Computed values

## wurtzite cadmium selenide
DFT (PBEsol) results
minimum optical phonon frequency ω_min at the Γ point (imaginary modes negative): 29.84 1/cm
isotropic average of the lattice thermal conductivity tensor at 300 K: 7.568 W/(m·K)
lattice thermal conductivity perpendicular to the c axis at 300 K: 7.305 W/(m·K)
lattice thermal conductivity κ_L along c at 300 K: 8.094 W/(m·K)
Tr(κ_L)/3 at 300 K with zero isotopic mass variance: 7.770 W/(m·K)
measured: thermal conductivity = 9 W/(m K) (300 K, approximate), thermal conductivity = 6.2 W/(m K) (hexagonal, point group 6mm, single crystal, in the basal plane, 293 K), thermal conductivity = 6.9 W/(m K) (hexagonal, single crystal, along c, undoped)

## TaNbGe₃As (No. 8)
DFT (PBEsol) results
minimum optical phonon frequency ω_min at the Γ point (imaginary modes negative): 88.74 1/cm